First-principles data

Fe<sub>4</sub>TiSi<sub>3</sub> [P4/mmm] was studied in HISS, where its wavenumber of the lowest-lying optical phonon at the Brillouin zone centre (negative if imaginary) equals 236.0 cm-1.
TiVC [P2<sub>1</sub>/m] was studied in PET-OMat-S (machine-learned potential), where its wavenumber of the lowest-lying optical phonon at the Brillouin zone centre (negative if imaginary) equals 220.5 cm-1.
Within r2SCAN+D3(BJ), stibnite (Sb<sub>2</sub>S<sub>3</sub>) (-1% uniaxial deformation along [001]) is found to have a wavenumber of the lowest-lying optical phonon at the Brillouin zone centre (negative if imaginary) of 23.74 cm-1.
Within r2SCAN meta-GGA, K2CaSn2S4 [C2/m] (+2.4% biaxial strain in the (100) plane) is found to have a wavenumber of the lowest-lying optical phonon at the Brillouin zone centre (negative if imaginary) of 32.76 cm-1.
Y3LuB4 [Cm] (-0.8% biaxial strain in the (001) plane) was studied in DFT (PBEsol), where its wavenumber of the lowest-lying optical phonon at the Brillouin zone centre (negative if imaginary) equals 115.7 cm-1.
Within HISS, W<sub>2</sub>GaC [R3m] is found to have a wavenumber of the lowest-lying optical phonon at the Brillouin zone centre (negative if imaginary) of 112.2 cm-1.
Within MACE-MPA-0 (machine-learned potential), Ga<sub>3</sub>Al<sub>2</sub>P<sub>4</sub>N [R3m] is found to have a wavenumber of the lowest-lying optical phonon at the Brillouin zone centre (negative if imaginary) of 56.24 cm-1.
Within HSE06 hybrid DFT, CaMgZn<sub>2</sub>Ga [I-4m2] is found to have a wavenumber of the lowest-lying optical phonon at the Brillouin zone centre (negative if imaginary) of 98.19 cm-1.